r²SCAN with HSE06 band edges run on GdB2/AlSb (001) Schottky junction (remark: this method failed its lab check; 4f levels left out) finished: n-SBH = 0.77 eV, p-SBH = 0.80 eV
r²SCAN+rVV10 with HSE06 band edges run on cubic FeNi3 (100)/rhombohedral AlF3 (01-12) interface (remark: this method failed a lab check: a barrier's change between two metals on one substrate) finished: n-SBH = 1.91 eV, p-SBH = 8.83 eV